Within r2SCAN+rVV10, amorphous Ge–Sb–S (35 at.% Ge, 15 at.% Sb and 50 at.% S) (remark: a learned potential made the glass) is found to have a harmonic heat capacity at 500 K of 0.404 kJ/(kg K) and a harmonic heat capacity at 600 K of 0.408 kJ/(kg K). Within r2SCAN+rVV10, amorphous silicon-carbon (44 at.% Si and 56 at.% C, density 2.537 g/cm³) (remark: a learned potential made the glass; the glass is under strong stress) is found to have a harmonic heat capacity at 100 K of 0.171 kJ/(kg K), a harmonic heat capacity at 150 K of 0.350 kJ/(kg K), a harmonic heat capacity at 200 K of 0.519 kJ/(kg K), a harmonic heat capacity at 250 K of 0.663 kJ/(kg K), a harmonic heat capacity at room temperature of 0.779 kJ/(kg K) and a harmonic heat capacity at 400 K of 0.944 kJ/(kg K). amorphous Si–C–N–O (24 at.% Si, 52 at.% C, 14 at.% N and 10 at.% O, density 2.413 g/cm³) was studied in r2SCAN+rVV10 (remark: a learned potential made the glass), where its harmonic heat capacity at 500 K equals 1.08 kJ/(kg K) and its harmonic heat capacity at 600 K equals 1.18 kJ/(kg K). Within r2SCAN+rVV10, amorphous Ge–Sb–Te (27 at.% Ge, 18 at.% Sb and 55 at.% Te) (remark: a learned potential made the glass) is found to have a harmonic heat capacity at 500 K of 0.221 kJ/(kg K) and a harmonic heat capacity at 600 K of 0.222 kJ/(kg K). amorphous Al55Hf45 oxynitride with 46% N was studied in r2SCAN+rVV10 (remark: a learned potential made the glass), where its harmonic heat capacity at 500 K equals 0.442 kJ/(kg K) and its harmonic heat capacity at 600 K equals 0.462 kJ/(kg K). amorphous Si$_{0.5}$La$_{0.39}$P$_{0.11}$O$_{x}$ was studied in r2SCAN+rVV10 (remark: a learned potential made the glass), where its harmonic heat capacity at 100 K equals 0.208 kJ/(kg K), its harmonic heat capacity at 150 K equals 0.300 kJ/(kg K), its harmonic heat capacity at 200 K equals 0.371 kJ/(kg K), its harmonic heat capacity at 250 K equals 0.428 kJ/(kg K), its harmonic heat capacity at room temperature equals 0.474 kJ/(kg K) and its harmonic heat capacity at 400 K equals 0.541 kJ/(kg K). Within r2SCAN, amorphous Ni–Fe–Hf (49 at.% Ni, 40 at.% Fe and 11 at.% Hf) (remark: a learned potential made the glass) is found to have a harmonic heat capacity at 100 K of 0.209 kJ/(kg K), a harmonic heat capacity at 150 K of 0.272 kJ/(kg K), a harmonic heat capacity at 200 K of 0.302 kJ/(kg K), a harmonic heat capacity at 250 K of 0.319 kJ/(kg K), a harmonic heat capacity at room temperature of 0.329 kJ/(kg K) and a harmonic heat capacity at 400 K of 0.339 kJ/(kg K). amorphous Mo60Si40 was studied in r2SCAN (remark: a learned potential made the glass), where its harmonic heat capacity at 500 K equals 0.347 kJ/(kg K) and its harmonic heat capacity at 600 K equals 0.351 kJ/(kg K).